Ru(0001), with a quarter layer of O in hcp hollows (2×2), tricarbonyl(2,3-dimethylbutadiene)ruthenium adsorbed, 1.01 nm² cell by transition-state theory on r2SCAN+rVV10 (remark: not checked against measurements) => Arrhenius activation energy for molecular desorption (250 °C) 3.70 eV, log10 of the desorption prefactor of the molecularly adsorbed species in s⁻¹ at 250 °C 21.8, log10(k_des/s⁻¹) for molecular desorption at 150 °C -22.3, log10(k_des/s⁻¹) for molecular desorption at 250 °C -13.9, log10(k_des/s⁻¹) for molecular desorption at 350 °C -8.2, log10(k_des/s⁻¹) for molecular desorption at 450 °C -4.1
amorphous SiO2 with a surface Si-CH3 density of 4.1 nm⁻², N atom (in a molecule with no bond to the surface; bonded to 2 H and C; donating an H bond to O) of intact adsorbed (3-aminopropyl)triethoxysilane, adsorbate coverage of 0.69 per nm² by PBEsol ΔSCF on r2SCAN+rVV10 geometries (remark: not checked against measurements; one small patch, and a learned potential made the glass) => core-level N 1s binding-energy shift (relative to N bonded to 2 H and C in gaseous APTES) -1.27 eV
bare Mo(110) slab, O atom (bonded to H and C, and to 2 Mo of the surface) of intact adsorbed iPrOH, adsorbate coverage of 0.89 per nm² by r2SCAN ΔSCF on r2SCAN+rVV10 geometries => BE(O 1s) relative to the Fermi edge with single-line experimental calibration 533.73 eV
Cd(HO2)(H2O)5⁺ (aq), octahedral, singlet, ligand bound by 1 O, protonated at O; ligand, in any protonation state: peroxide by B3LYP-D4/C-PCM with no outer waters (remark: a structure keeps a stray imaginary mode) => interatomic distance from Cd to the ligand's O donor atom 2.213 Å, d_min(Cd–OH2) 2.346 Å, greatest cadmium–oxygen bond length to an aqua ligand 2.401 Å